compound	symmetry	system	functional	remark	WF [eV]	experiment
Ti2InC (titanium indium carbide)	P6_3/mmc, no. 194	(11-20)-oriented surface, 7.8 Å film	DFT-r2SCAN	-	3.38	-
Ru-Ni compound RuNi	R-3m, no. 166	(10-10)-oriented surface, 6.1 Å film	PW91	-	4.58	-
Pt3S2Se4	Cm, no. 8	(010)-oriented surface, 5.6 Å film	DFT (LDA)	-	5.65	-
HfSTe	-	chlorine-on-tellurium substitution in a sheet, 1 in 12	DFT-PBEsol	doubtful	4.76	-
CuSnO2 (copper tin oxide)	P4mm, no. 99	2D sheet, 3 layers	DFT (LDA)	doubtful: the k-mesh, or the interpolation on it, may be too coarse	5.29	-
FeB-type TiSi	Pnma, no. 62	(100)-oriented surface, 16.3 Å film	DFT-PBE	-	2.94	-
SnMoS2Se2	Cm, no. 8	2D sheet, 1 layer	DFT-r2SCAN	-	5.63	-
NbWSe4 (niobium tungsten selenide)	Cm, no. 8	2D sheet, 1 layer	DFT-PBE	-	5.35	-
HfSSe	-	iodine-on-sulfur substitution in a sheet, 14.3% I	DFT-PBEsol	doubtful	4.76	-
MoCr2Si6 (molybdenum chromium silicide)	C222, no. 21	(001)-oriented surface, 6.4 Å film	PBE+rVV10L	doubtful	4.44	-
Ir-Al compound IrAl3	Pm-3m, no. 221	(111)-oriented surface, 8.9 Å film	DFT-r2SCAN	-	4.47	-
ThCr2Si2-type BaPd2As2	-	(100)-oriented surface, 8.9 Å film	DFT-PBE	-	3.35	-
Ca2Au2Pb	P4/mbm	(100) surface, 7.9 Å film	DFT-r2SCAN	-	3.19	-
Co-Fe compound CoFe	Cmme, no. 67	(001)-oriented surface, 7.9 Å film	DFT-r2SCAN	-	5.03	-
C	R-3m, no. 166	2D sheet, 2 layers	optB88-vdW	doubtful	4.45	C (graphene): work function 4.5 eV (monolayer, undoped)
Cu-Al compound Cu2Al3	-	(010) slab, about 9 Å thick ({331} on the underlying cubic axes)	DFT-PBEsol	-	4.17	-
VOCl	-	S substituting for Cl in a sheet, 25% S	DFT-r2SCAN	doubtful	5.62	-
Ca2N	R-3m	(11-20) surface, 3.6 Å film	DFT-r2SCAN	doubtful	2.02	Ca2N (R-3m): work function 2.6 eV (plane perpendicular to the anionic electron layer)
Hf2CN	P-3m1, no. 164	(10-10)-oriented surface, 11.0 Å film	DFT-PBEsol	-	3.41	-
Fe-Co compound Fe4Co	-	(100) slab, about 11 Å thick ({211} on the underlying cubic axes)	DFT-PBE	-	4.15	-
O3-NaCoO2	-	(11-20)-oriented surface, 8.8 Å film	DFT-PBE	-	3.34	-
Ga2InAsSb2	I-4m2, no. 119	(100)-oriented surface, 5.5 Å film	DFT-PBEsol	-	4.39	-
alpha-Ta2C	P-3m1, no. 164	(10-10)-oriented surface, 5.4 Å film	DFT-r2SCAN	-	3.66	-
Mg-Ag compound Mg2Ag	-	(001) slab, about 10 Å thick, with Cd for the outermost Mg	optB88-vdW	-	4.12	-